pyrophanite (MnTiO3) (R-3), start: HSE06; spin-polarised G₀W₀@HSE06 (with r²SCAN+U's spin-orbit coupling added); band gap by G0W0 from HSE06 with spin-orbit coupling 4.21 eV; splitting of the conduction edge between the spins by G0W0 from HSE06 with spin-orbit coupling 0.00 eV; margin from the conduction edge up to the lowest empty d level by G0W0 from HSE06 with spin-orbit coupling 0.00 eV
rock-salt MnO (Fm-3m), start: HSE06; spin-polarised G₀W₀@HSE06 (with PBEsol+U's spin-orbit coupling added); band gap by G0W0 from HSE06 with spin-orbit coupling 3.71 eV; splitting of the conduction edge between the spins by G0W0 from HSE06 with spin-orbit coupling 0.00 eV; margin from the conduction edge up to the lowest empty d level by G0W0 from HSE06 with spin-orbit coupling 2.02 eV
CaMn2As2 (P-3m1), start: HSE06; spin-polarised G₀W₀@HSE06 (with r²SCAN+U's spin-orbit coupling added); band gap by G0W0 from HSE06 with spin-orbit coupling 1.23 eV; splitting of the conduction edge between the spins by G0W0 from HSE06 with spin-orbit coupling 0.00 eV; margin from the conduction edge up to the lowest empty d level by G0W0 from HSE06 with spin-orbit coupling 0.00 eV
Sr2La2Cr3MoO12 (C2/m), start: HSE06; spin-polarised G₀W₀@HSE06 (with r²SCAN+U's spin-orbit coupling added); band gap by G0W0 from HSE06 with spin-orbit coupling 1.74 eV; splitting of the conduction edge between the spins by G0W0 from HSE06 with spin-orbit coupling 0.74 eV; margin from the conduction edge up to the lowest empty d level by G0W0 from HSE06 with spin-orbit coupling 0.00 eV
wolframite-type MnMoO4 (P2/c), start: HSE06; spin-polarised G₀W₀@HSE06 (with r²SCAN+U's spin-orbit coupling added); band gap by G0W0 from HSE06 with spin-orbit coupling 2.85 eV; splitting of the conduction edge between the spins by G0W0 from HSE06 with spin-orbit coupling 0.00 eV; margin from the conduction edge up to the lowest empty d level by G0W0 from HSE06 with spin-orbit coupling 0.00 eV